Calculated properties

| Compound | Symmetry | Theory | Remark | Result |
|---|---|---|---|---|
| rhombohedral PbCrF6 | R-3m, #166 | GGA-PBEsol | without LO-TO splitting | highest zone-center phonon 605 cm-1 |
| hexagonal SrCd2Al3 | P6/mmm, #191 | MS2 | - | density of states within about 0.2 eV of the Fermi level 0.430 states/eV per atom |